Calculated properties

We ran r2SCAN+rVV10 on a C atom (bonded to 2 F, and to Al of the surface) of intact adsorbed CF2 on bare α-Al2O3(0001) (coverage 0.73 per nm²) (remark: at best metastable, as a reacted form is lower) and found that its r(C-F) is 1.30 Å, its interatomic distance of the C-Al bond (adsorbate to substrate) is 2.02 Å and its height along the surface normal, measured from the adsorbate-free slab's topmost heavy atom is 1.9 Å.